Calculated properties

At the r2SCAN level, Y2RuSi2 [C2/m] shows an atomic volume of 20 Å3/atom.
At the r2SCAN level, intermetallic SrIr2Al2 [P4/nmm] shows an elastic tensor component C11 of 188 GPa, an elastic tensor component C12 of 73.7 GPa, an elastic tensor component C13 of 95.5 GPa, an elastic tensor component C33 of 166 GPa, an elastic tensor component C44 of 47.0 GPa and an elastic tensor component C66 of 49.5 GPa.
According to r²SCAN+U, Au2GeNiO4 [P2/m] has a G of 60.0 GPa, a tensile modulus of 162 GPa, a negative ratio of transverse to axial strain of 0.35, a crystallographic density Dx of 10.3 g/cm³, a bulk modulus under hydrostatic loading of 168 GPa and an elastic anisotropy index Aᵁ of 2.5.
According to r²SCAN shifted to the HSE06 gap, RbPO3 [P21/c] has a n∞ of 1.50, a high-frequency dielectric constant of 2.26, a refractive index at a wavelength of 589 nm of 1.51, an optical anisotropy Δn in the long-wavelength limit of 0.028, a birefringence Δn at 589 nm of 0.029 and an Abbe number of 82.
At the r2SCAN level, EuRhAl4Si2 [P4/mmm] shows a worst-axis ρ0λ of 31.2 ×10⁻¹⁶ Ω m².
According to r²SCAN+rVV10, La4SnTe2S [Imma] has a number of electrons in occupied 5p states per Sn atom of 3.0, a DOS-weighted average of E − EF over occupied Sn 5p states of -1.45 eV, a number of electrons in occupied 5s states per Te atom of 1.6, a DOS-weighted average of E − EF over occupied Te 5s states of -11.95 eV, a number of electrons in occupied 5p states per Te atom of 4.4 and a DOS-weighted average of E − EF over occupied Te 5p states of -3.69 eV.
According to HSE06, the francium lead oxide Fr2Pb2O3 [I213] has a calculated energy gap of 2.5 eV.
At the r2SCAN level, intermetallic Ti2Ni3Cu2 [C2/m] shows an atomic volume of 12 Å3/atom.
At the r²SCAN shifted to the HSE06 gap level, the sodium niobium sulfide NaNbS2 [P63/mmc] shows a n∞ of 3.24, a high-frequency dielectric constant of 10.5, a refractive index at a wavelength of 589 nm of 4.59, an optical anisotropy Δn in the long-wavelength limit of 0.858, a birefringence Δn at 589 nm of 2.014 and a direct absorption onset at α = 1 μm⁻¹ of 1.77 eV.
At the r²SCAN+rVV10 level, Br10C12O [P-1] shows an electron effective mass m* along a direction tilted 19° from the reciprocal axis b* of 0.53 mₑ, an electron m* at 19° relative to [111] of 0.66 mₑ and an electron m* at 13° relative to [10−1] of 1.9 mₑ.
At the HSE06 level, As2CuO7Pb [P21/c] shows a max. abs. magnetic moment per Cu atom (within atomic spheres) of 0.77 Bohr magnetons.
At the r2SCAN level, Ba3NpZr2O9 [P-3m1] shows a modulus of the Np atomic spin moment with SO coupling of 2.42 Bohr magnetons.
At the r2SCAN level, intermetallic RuInSn2 [Cmcm] shows a magnitude of the In quadrupole coupling constant of 397 MHz, a highest zero-field quadrupole resonance frequency of the In nuclei of 61.5 MHz, a principal component of the electric field gradient at the tin site of 8.90 ×10²¹ V/m² and an EFG asymmetry parameter η at the Sn site of 0.40.
According to r²SCAN+U, the barium bismuth manganese oxide Ba2BiMnO6 [Fm-3m] has a formation enthalpy of -2.3 eV per atom.
According to r²SCAN+rVV10, C13H13Cl2NO [P21] has an electron mass parallel to the c-axis of 4.7 mₑ and an electron effective mass along [010] of 9.1 mₑ.
According to r²SCAN+rVV10, Cs4KCuSb2 [R-3m] has an energy above hull (E_hull) of 58 meV per atom, a cohesive energy per atom of 2.19 eV per atom, a crystallographic density Dx of 4.31 g/cm³ and a formation energy E_f calculated with spin–orbit coupling (SOC) of -0.468 eV per atom.